Calculated properties

an isolated slab of 6 cation layers cleaved from bulk Fm-3m fluorite CeO2 parallel to (100) (each surface carrying 3 added H2O per 29 Å²) was studied in PBEsol on r²SCAN+rVV10 geometries (remark: not checked against measurements), where its energy relative to the bulk cubic (fluorite, Fm-3m) phase and free H2O at 0 K equals -99.9 meV per cation.